DFT results

Task: estimate the RPBE//r²SCAN+rVV10 result for the etch step I2(g) → I (on a further Si) + I (on a further Si), with the surface's Si-Si parted, and Si-H formed (the first reaction of I2 near the Si-Si back bond of (*Si)3SiI) on Si(111) surface with each topmost Si atom bonded to one H atom (1.15 nm² cell) (remark: not checked against measurements).
Answer: adsorption energy ΔE_ads of the unreacted species (more negative = more strongly bound) 0.00 eV and product energy relative to the separated reactants 1.25 eV

Task: estimate the r²SCAN+rVV10 result for the reaction In-O-H* + GaMe3 → In-O-GaMe2* + CH4 (next cycle's ligand exchange; following O-H* + InMe3 → O-InMe2* + CH4 and then O-InMe2* + H2O → O-InMe(OH)* + CH4 and then O-InMe(OH)* + H2O → O-In(OH)2* + CH4; the grafted In is bonded to one O and one OH of the surface) on (101) face of α-cristobalite (SiO2) bearing 4.9 single silanols (≡Si–OH) per square nanometre (1.63 nm² cell) (remark: not checked against measurements; the starting surface has a lower form).
Answer: binding energy of the reactant to the surface (negative if bound) -1.06 eV, E(separated products) − E(separated reactants) -1.29 eV, reaction energy at the best site found, after byproduct desorption and relative to the separated reactants -1.47 eV, relative energy of the adsorbed product state before desorption (separated reactants = 0) -1.49 eV and volatile by-product desorption energy 0.20 eV

Task: estimate the RPBE//r²SCAN+rVV10 result for the etch step Cl2(g) → Cl (on its neighbour Ge) + Cl (on the site's own Ge), with the surface's Ge-Ge (the named bond) parted (the first reaction of Cl2 near the Ge-Ge chain bond of (*Ge)(*GeF)GeF2; once the site has reacted with 1 F2) on F-terminated Ge(110) with one F per top-layer Ge atom (1.36 nm² cell) (remark: not checked against measurements).
Answer: adsorption energy E_ads prior to reaction, with negative values for exothermic adsorption 0.12 eV and reaction energy relative to the separated reactants -0.95 eV